orthorhombic AgGaTeS (space group I2$_{1}$2$_{1}$2$_{1}$, #24) / DFT-HSE06 / density: 5.375 g/cm³ / mean distance to the nearest neighbour: 2.473 Å / lattice constant a: 5.919 Å / lattice constant b: 6.291 Å / lattice constant c: 11.19 Å / mean distance from S to its 4 nearest neighbours: 2.484 Å
AuGaSe2 (space group P42/m), -1% biaxial strain in the (110) plane / DFT-r2SCAN / volume: 30.5 Å³ per atom
cubic In$_{2}$MnHgF$_{6}$ (space group Fm$\bar{3}$m, #225) / DFT-PBEsol / volume: 18.4 Å³ per atom
tetragonal KHS (space group I4/m, #87) / DFT-r2SCAN / lowest optical phonon at the zone centre (negative if imaginary): 65.81 cm⁻¹ / mean electronic relative permittivity: 3.155 / long-wavelength refractive index (mean over directions): 1.776 / birefringence (extraordinary less ordinary index): -0.088